Simulation summary

Calculations on the band of the bend of SiH bonded to three Si (4 modes per cell) at the reacting site after the step N-H* + MoO2Cl2 → N-MoO2Cl* + HCl on (NH₂ + H)/Si(100)-(2×1) with one pair on every dimer and all pairs oriented alike along the row (supercell cross-section 1.2 nm²) with GGA-PBEsol (remark: the product may have lower forms) yield a harmonic wavenumber (intensity-weighted mean) of 579 cm-1. With rev-vdW-DF2, we obtain for the band of the symmetric Si-O stretch of O bonded to two Si (mixed with the skeletal bend at Si bonded to C and three O; motion of the slab's own bonds; one mode per cell) at the reacting site after the step O-H* + Si(nPr)(OMe)3 → O-Si(nPr)(OMe)2* + MeOH on α-cristobalite SiO2(101) with 4.9 single silanols per nm² (1.6 nm² cell) (remark: such values missed their lab check in r2SCAN+rVV10; the product may have lower forms; less sure, as it couples to atoms that were held) a harmonic wavenumber of 735 cm-1.